Computed values

[r²SCAN+rVV10] tetragonal P42/nmc Hf0.5Zr0.5O2 with Ga and P substituting 9.38% and 9.38% of the cations, respectively, stress-free, one quasi-random Hf13Zr13Ga3P3O64 cell (remark: the tetragonal cell is distorted, and is tetragonal only on average): mean Bader charge of Ga = 2.02 e, mean Bader charge of Hf = 2.74 e, mean Bader charge of Zr = 2.69 e, mean Bader charge of P = 3.88 e, mean Bader charge of O = -1.38 e
[r²SCAN+rVV10] layered hexagonal GaN alloyed with Ca and Hf (8.33% and 8.33% of the cation sublattice, respectively), flat layers imposed, clamped to the wurtzite phase's (0001) plane at +2% biaxial strain, one quasi-random Ga40Ca4Hf4N48 cell: mean Bader charge of Ga = 1.68 e, mean Bader charge of Ca = 1.41 e, mean Bader charge of Hf = 2.37 e, mean Bader charge of N = -1.71 e
[r²SCAN+rVV10] polar orthorhombic (Pca21) Hf0.5Zr0.5O2 with Ga on 12.5% of the cation sites and compensating vacancies on 3.12% of the O sites, clamped to the polar phase's (001) plane at 0% biaxial strain, in its own lowest orientation, one quasi-random Hf14Zr14Ga4O62 cell: mean Bader charge of Ga = 2.00 e, mean Bader charge of Hf = 2.72 e, mean Bader charge of Zr = 2.68 e, mean Bader charge of O = -1.35 e